| Crystal | Space group | Method | Net moment [μB per atom] |
|---|---|---|---|
| tetragonal Y4HfN5 | No. 79 | DFT-r2SCAN | 0.00 |
| Bi3FeMo2O12 | C2/c | DFT-r2SCAN | 0.00 |
| orthorhombic Ag2S | No. 19 | DFT-r2SCAN | 0.00 |
| hexagonal HfAsH | No. 187 | r²SCAN+rVV10 | 0.00 |
| Hg2Nb2O7 pyrochlore | - | r²SCANh | 0.00 |
| M'-YTaO4 | - | DFT-HSE06 | 0.00 |
| monoclinic Tl2PbZrSe4 | No. 15 | DFT-r2SCAN | 0.00 |
| hexagonal Ba3CrS5 | No. 193 | DFT-r2SCAN | 0.00 |
| tetragonal Rh2TiGe | No. 139 | DFT-r2SCAN | 0.00 |
| tetragonal KMgAs | No. 129 | DFT-HSE06 | 0.00 |
| orthorhombic LiNbN2 | No. 62 | DFT-r2SCAN | 0.00 |
| orthorhombic Sc2AsSe | No. 74 | DFT-r2SCAN | 0.00 |
| Al5Sb3Te3 | Pmm2 | r²SCAN+rVV10 | 0.00 |
| orthorhombic RbHf2Se6 | No. 71 | r²SCAN+rVV10 | 0.00 |
| rhombohedral TlYS2 | No. 166 | r²SCAN+rVV10 | 0.00 |
| CaRhGe | P4/nmm | DFT-r2SCAN | 0.00 |